First-principles data

compound	space group	method	theoretical direct gap E_g,dir [eV]
Hf2ZrSe6	R-3	rVV10	1.082